Simulation summary

## Ga1 La3 O6 in Cmc21, No. 36, Ga_La center, 8b position, fractional coordinates 0.19, 0.39, 0.04, optimal growth conditions for forming the defect
r2SCAN with HSE06 band edges results
remark: further charges may be stable
defect formation energy E^f for a mid-gap Fermi level: 2.02 eV